{"compound": "Mg2PtAg3O6", "space_group": "C2/m", "method": "DFT-HSE06", "density of states within about 0.4 eV of the Fermi level [states/eV per atom]": 0.323}
{"compound": "ZrTiSiGe (010)", "space_group": "Pm", "system": "12.9 Å film", "method": "DFT-PBEsol", "calculated band gap [eV]": 0.00}
{"compound": "GeSnC3", "space_group": "Imm2", "method": "DFT-PBEsol", "remark": "doubtful: it relaxed to a cell whose proportions differ from the given one's by over 8%", "calculated band gap [eV]": 0.00}
{"compound": "Ge4BiSb3S4Te6", "space_group": "Cm", "method": "rev-vdW-DF2", "mean distance from Bi to its 3 nearest neighbours [Å]": 3.106, "mean distance from Sb to its 3 nearest neighbours [Å]": 2.781}